{"formula": "Ba2TiSnO6", "sg": "Amm2", "case": "neutral O vacancy (next to 2 Sn), 30-atom cell", "xc": "HSE06 hybrid DFT", "calculated max. energy gap near EF [eV]": 1.355, "calculated HOMO-LUMO energy gap ΔEHL [eV]": 1.355}